DFT results

Task: estimate the DFT-PBEsol result for Sc3Cu2Zn (P4/mmm, #123) (uniaxially strained by +1% along [110]).
Answer: density of electronic states g(E) within roughly 0.2 eV on either side of the Fermi level 0.748 states/eV per atom, E(ε) − E(0) 0.800 meV atom⁻¹ and axial stress under uniaxial loading (tensile positive) 1.168 GPa

Q: What does DFT (r2SCAN) give for ZrRu3B (Pm-3m, #221) (in the TaRu3B lattice)?
A: The density of electronic states g(E) within roughly 0.2 eV on either side of the Fermi level is 0.416 states/eV per atom, the unscreened plasma energy averaged over polarisation directions is 4.804 eV and the (ρλ)_avg over directions is 12.24 10⁻¹⁶ Ω m².

Q: What does LDA+SOC give for La2AsSe (P4/mmm, #123)?
A: The density of electronic states g(E) within roughly 0.2 eV on either side of the Fermi level is 0.388 states/eV per atom and the average electron speed at the Fermi level is 6.557 10⁵ m/s.

Task: estimate the rMS-RPBEl result for Mg6AgSn (P4/mmm, #123) (remark: doubtful).
Answer: density of electronic states g(E) within roughly 0.2 eV on either side of the Fermi level 0.354 states/eV per atom